First-principles data

compound	space group	case	method	result
orthorhombic Ru2Ir2Co	Immm	-	PBEsol	density of states within about 0.4 eV of the Fermi level 1.060 states/eV per atom; spin polarisation near the Fermi level -2.25 %; largest spin moment on one atom 0.784 μB
MgPd2As	-	(001) film, about 8 Å thick (on the ordered crystal's own axes)	v2-sregTM	work function 4.54 eV
triclinic ordered Sb2SSe0.5Te1.5	P1	-	rVV10	lattice constant a 4.199 Å; lattice constant b 7.321 Å; lattice constant c 10.08 Å
tetragonal Ba2CoGe2O7	P-421m	neutral oxygen vacancy (next to 1 Co and 1 Ge), 24 atoms per supercell, pure elements as reference	r²SCAN	formation energy 3.96 eV